First-principles data

amorphous TiO$_2$ with 4.1 OH/nm², reaction O-[C5H13O2Si]* + MoO2Cl2 → O-MoOCl2(O[C5H13O2Si])* at a full inhibitor layer of trimethoxy(propyl)silane (bound by Si(nPr)(OMe)3 + H* → SiC5H13O2* + CH4O; 2.0 per nm²), lateral cell area 1.46 nm², under 10 Pa of gas by transition-state theory on HSE06-D3(BJ)//r2SCAN+rVV10 (remark: not checked against measurements; an unconfirmed saddle; one patch of a glass that a learned potential made; the product can fall back, so it assumes a further step that takes 1 s; with estimated vibrations) -> log10 of the net rate per site in s⁻¹ at 250 °C, for this reaction in the absence of competing ones -8.9, log10 of the net rate per site in s⁻¹ at 400 °C, for this reaction in the absence of competing ones -8.7, log10 of the net rate per site in s⁻¹ at 550 °C, for this reaction in the absence of competing ones -9.7
a shorted capacitor of polar (Pca21) Hf0.5Zr0.5O2 (001) between Ti-ended TiN(111) electrodes, 8 cation planes thick, ordered alloy, rock-salt TiN strained to fit the film, abrupt single-domain model, polarization counted from cubic fluorite, with 1/6 O removed for each outermost cation at its top interface, polarized toward the top interface, planes counted from the interface that the polarization points away from by r2SCAN+rVV10 (remark: not checked against measurements) -> local density of states at the Fermi energy in cation plane 1 0.22 per eV per cation, local density of states at the Fermi energy in cation plane 2 0.013 per eV per cation, local density of states at the Fermi energy in cation plane 3 0.0022 per eV per cation, local density of states at the Fermi energy in cation plane 4 0.00060 per eV per cation, local density of states at the Fermi energy in cation plane 5 0.0023 per eV per cation, local density of states at the Fermi energy in cation plane 6 0.024 per eV per cation
Si adatom on the CsCl-type RuSi(210) surface with Si termination, ideal surface with the energetically preferred termination by RPBE + transition-state theory with r2SCAN vibrations (remark: the same calculation in r2SCAN missed its lab check on pure metals' adatoms; this ideal face wouldn't be stable in equilibrium) -> log10 of the defect diffusivity perpendicular to [001] in cm²/s at 300 °C -10.6
amorphous SiO$_2$ with an OH coverage of 4.1 nm⁻², etch step (*O)3SiF + HCl(g) → (*O)2SiClF + *OH (HCl breaking the Si-O back bond), 1.45 nm² cell, Si site starting with one 1.59 Å bond to F and 1.60, 1.63 and 1.63 Å bonds to O by RPBE//r2SCAN+rVV10 (remark: r2SCAN+rVV10 missed its lab check on barriers; one patch of a glass that a learned potential made; one site of one small amorphous model; the reference surface relaxed to a lower form; the surface is metastable, as it has a lower form) -> reaction barrier with respect to the adsorbed reactant 1.36 eV, saddle-point energy relative to the separated reactants 1.34 eV, transition-state energy relative to the final state, E$_{TS}$ − E$_{FS}$ 1.39 eV
an isolated pair of neutral Ni and W atoms, lowest electronic state found, head-on collision, by centre-of-mass energy by scalar-relativistic PBE0 (remark: not checked against measurements; lacks spin-orbit coupling, which matters here) -> distance of closest approach at 1 eV 1.763 Å, distance of closest approach at 3 eV 1.661 Å, distance of closest approach at 10 eV 1.485 Å, distance of closest approach at 30 eV 1.288 Å, distance of closest approach at 100 eV 1.058 Å
gas-phase ion-pair formation e⁻ + SbEt → Sb⁻ + C2H5⁺ + e⁻ by CCSD(T)//ωB97X-D3(BJ) (remark: not checked against measurements) -> 0 K thermochemical limit for the reaction 8.94 eV
electron-induced loss of a singly charged hydrogen cation from gas-phase TiHF$_3$ leaving neutral TiF$_3$ and 2 free electrons by r2SCAN-D4//ωB97X-D3(BJ) (remark: not checked against measurements) -> 0 K thermochemical limit for the reaction 16.13 eV
cubic CaF$_2$ (space group Fm$\bar{3}$m, cubic), As interstitial, μ$_i$ = μ$_i$(pure element) for every species by r2SCAN with HSE06 band edges (remark: a lower state may be missing; not checked against measurements) -> formation energy with the Fermi level at midgap 5.94 eV, most stable charge state with the Fermi level at midgap 2 e
trigonal Al$_3$Pt$_2$ (space group P$\bar{3}$m1, trigonal), Al on the Pt site by r2SCAN + defect scattering theory (remark: not checked against measurements) -> orientationally averaged specific residual resistivity (dilute limit) 9.25 μΩ cm per at.%, residual resistivity increase per at.% of defects along [100], dilute limit 5.35 μΩ cm per at.%, Δρ$_0$,c per at.% in the dilute limit 17.0 μΩ cm per at.%
α-Al2O3 (space group R-3c), interstitial Ru, net spin 1 μB at charge +1 and 2 μB at charge 0 by DD-r2SCAN (remark: the spin is unsure; such barriers missed their lab check, and real ones can be far lower) -> classical thermal barrier for electron capture from the 1D configuration-coordinate model, starting charge state +1 0.20 eV, electron capture barrier from Marcus theory (initial charge state +1) 0.22 eV
amorphous phase of InGaZnO$_4$ (270 K/ps quench), O atom (bonded to 1 In, 1 Ga and 1 Zn at 1.86 to 2.06 Å), pristine structure from quench run 7 by r2SCAN with semicore states (remark: such values missed their lab check; a learned potential made the glass) -> C_Q(¹⁷O) 3.46 MHz
H interstitial in amorphous Ga-Zn-O (Ga:Zn = 2:1), site average, E$_F$ at the conduction-band edge, referenced to ½H$_2$ by r²SCAN (remark: a learned potential made the glass; not checked against measurements) -> formation energy of the defect in the +1 charge state -0.31 eV, formation energy of the defect in the -1 charge state 0.49 eV, energy of formation at charge -1, taking only the hydride form for charge -1 0.69 eV
gas-phase reaction Cu(thd)2 + H2 → CuH(thd) + Hthd, thd: 2,2,6,6-tetramethyl-3,5-heptanedionato by r2SCAN-D4//PBE0-D3(BJ) (remark: not checked against measurements; the saddle lies below the separated products; oxidative addition wasn't searched) -> enthalpy of activation at 298 K (one step, relative to separated reactants) 116.6 kJ/mol
uncovered (111) face of CoSi$_2$ with a terminal silicon–cobalt–silicon trilayer, surface Si atom (bonded to 3 Co and 2 Si, and to C and W of the adsorbate; 0.1 Å below the adsorbate-free surface's top heavy atom) beside intact adsorbed W(CO)6, areal coverage of 0.91 per square nanometer by r2SCAN on r2SCAN+rVV10 geometries (remark: partly dissociated, with a bond stretched by over 18%; at best metastable, as a reacted form is lower) -> ground-state QTAIM charge of Si 0.77 e, net Bader charge of the core-ionized silicon atom, core-hole charge included -0.25 e
subsurface interstitial N under the Al(111) surface, 2.0 N atoms/nm², most stable site up to 2.15 Å deep by r2SCAN+rVV10 on rescaled rev-vdW-DF2 geometries (remark: the same calculation in rev-vdW-DF2 missed its lab check on pure metals) -> N absorption energy E$_{abs}$ referenced to gas-phase NH$_3$ − 3/2 H$_2$ (negative values are exothermic) -0.11 eV, energy relative to adsorbed N 0.16 eV
benzotriazole adsorbed on Si(100)-(2×1), with one H on each dimer atom, coverage 0.85 per nm², intact by ωB97M-V//r2SCAN+rVV10 (remark: not checked against measurements) -> E$_{slab}$+ads − E$_{slab}$ − E$_{ads}$,free -0.49 eV
product complex of the gas-phase silylation Co(tmeda)Cl2 + SiH4 → Co(tmeda)(SiH3)Cl + HCl, quartet; tmeda: tetramethylethylenediamine by ωB97X-D3(BJ) -> H–Cl distance (bond formed in the reaction) 1.31 Å, H-Cl Mayer bond order (bond formed by the reaction) 0.88
BN (space group F-43m), slip by 1/2[1-10] on (111), in the shuffle set, under 2% tensile biaxial strain in the plane by PBEsol on r2SCAN geometries (remark: not checked against measurements) -> γ$_{us}$ (normal relaxation only) 7107 mJ/m²
bare Mo(110), reaction EtOH → C2H5O* + H* (by C-H scission; EtOH = ethanol), 1.12 nm² cell by RPBE//r2SCAN+rVV10 (remark: not checked against measurements) -> final-state energy with products adsorbed, relative to reactants at infinite separation -0.38 eV
wurtzite-type ZnO(10$\bar{1}$0), clean surface, reaction Zn* + 2 HCl(g) + 2 PMe3(g) → Zn vacancy holding 2 H + ZnCl2(PMe3)2(g) at a top Zn atom (originally bonded to 3 O), lateral cell area of 1.34 nm² by r2SCAN+rVV10 (remark: not checked against measurements) -> energy of the overall reaction per atom removed -3.38 eV
LaCuGe2 (space group Cmcm), r2SCAN structure, axes c < a < b by HSE06 + Boltzmann transport with a constant relaxation time (remark: the same calculation in r2SCAN missed its lab check on Hall coefficients for a constant mean free path; the mean Hall coefficient's sign depends on the scattering that is assumed; so anisotropic that a polycrystal's value can lie far from the mean) -> low-field ordinary Hall constant at 295 K for a field applied along the a direction (positive if hole-like) 4.31 ×10⁻¹⁰ m³/C, ordinary Hall effect (OHE) coefficient in a weak b-axis magnetic field at 295 K (negative for electrons) 2.11 ×10⁻¹⁰ m³/C, ordinary Hall coefficient R$_0$ in the low-field limit (T = 295 K, H ∥ c, negative for electrons) -3.22 ×10⁻¹⁰ m³/C, ordinary Hall coefficient R$_0$ in the weak-field limit at 295 K, averaged over directions (negative for electron-like carriers) 1.07 ×10⁻¹⁰ m³/C
polar orthorhombic (Pca21) Hf0.5Zr0.5O2 with Sr on 3.12% of the cation sites and compensating vacancies on 1.56% of the O sites, (111) film at 0% biaxial strain, one quasi-random Zr16Hf15SrO63 cell, single domain, axis 1 the long one and 3 along the polarization as counted from fluorite by GGA-PBEsol (remark: not checked against measurements) -> elastic constant C$_{44}$ 83 GPa, elastic constant C$_{55}$ 80 GPa, elastic constant C$_{66}$ 113 GPa
pristine W(110), bis(tert-butylimido)bis(dimethylamido)molybdenum adsorbed on a full inhibitor layer of bis(dimethylamino)dimethylsilane (bound by SiMe2(NMe2)2 → SiC4H12N* + C2H6N*; 1.3 per nm²), less one molecule per cell,, lateral cell area: 1.48 nm² by transition-state theory on rev-vdW-DF2//r2SCAN+rVV10 (remark: not checked against measurements; with estimated vibrations) -> Arrhenius activation energy E$_a$,des for desorption of the intact molecule, T = 250 °C 0.81 eV, log10(k$_{des}$/s⁻¹) for molecular desorption at 150 °C 10.0, log10(k$_{des}$/s⁻¹) for molecular desorption at 250 °C 11.9
pristine Cu(111), reaction HfI4 → HfI3* + I* at a full inhibitor layer of acetic acid (bound by AcOH → C2H3O2* + ½ H2; 6.7 per nm²), lateral cell area 1.48 nm², under 10 Pa of gas by transition-state theory on optB88-vdW//r2SCAN+rVV10 (remark: not checked against measurements; a higher saddle may lie on the way; from a constrained structure, not a true saddle; the inhibitors move aside, over an unknown barrier; the top may be a constrained point on the way into the layer; with estimated vibrations) -> decadic logarithm of the rate coefficient in s⁻¹ for reaction out of the adsorbed state at 250 °C 4.6
gas-phase reaction Ru(CH2CHCHCH2)(PhEt) → Ru(CH2CHCHCH2) + PhEt, PhEt: ethylbenzene by ωB97M(2)//PBE0-D3(BJ) (remark: not checked against measurements; far from the other functionals) -> reaction enthalpy Δ$_r$H at T = 298 K 360.4 kJ/mol
the gas-phase ion-pair formation e⁻ + SiHMe2 → SiMe2⁺ + H⁻ + e⁻ by CCSD(T)//ωB97X-D3(BJ) (remark: not checked against measurements) -> 0 K thermochemical limit for the reaction 9.91 eV
(2×1) phase of Cl-covered Si(001), reaction SiH4(g) + Cl* → H* + SiH3Cl(g) (exchange with a surface group; the two bonds swap partners) at a surface Ge atom next to Ge, 2.36 nm² slab cell by r2SCAN+rVV10 (remark: other bonds change too; the saddle covers only a later part of the step) -> ZPE shift of the forward reaction barrier, from the adsorbed state 0.00 eV, change in the transition-state energy on including ZPE, versus separated reactants 0.03 eV
gas-phase reaction PH2(tBu) → P(tBu) + H2 by ωB97M(2)//PBE0-D3(BJ) (remark: not checked against measurements) -> reaction enthalpy ΔH$_r$ at T = 298 K 229.5 kJ/mol
pair of neutral Kr and Rb atoms in vacuum, lowest state found, referenced to the free atoms by scalar-relativistic PBE0 (remark: not checked against measurements) -> interaction potential at an internuclear distance of 3.5 Å 0.079 eV, interaction potential at an internuclear distance of 3.75 Å 0.043 eV
unimolecular gas-phase decomposition of HCNH to NH + CH, parent molecule: iminomethyl radical by CCSD(T)//ωB97X-D3(BJ) (remark: not checked against measurements) -> energy required to break the bond at T = 0 K 6.89 eV
gaseous RhBr by r2SCAN-D4//PBE0-D3(BJ) (remark: spin-orbit coupling is treated only roughly; the program warned about an electronic state) -> ΔE(BS singlet − triplet) 36.2 kJ/mol
pair of neutral V and Tl atoms in vacuum, lowest-lying state found, unrestricted orbitals by scalar-relativistic r2SCAN -> expectation value of S² at a separation of 0.3 Å 0.00, expectation value of S² at a separation of 0.35 Å 0.00, expectation value of S² at a separation of 0.4 Å 0.00, expectation value of S² at a separation of 0.45 Å 0.00, expectation value of S² at a separation of 0.5 Å 0.00, expectation value of S² at a separation of 0.6 Å 2.04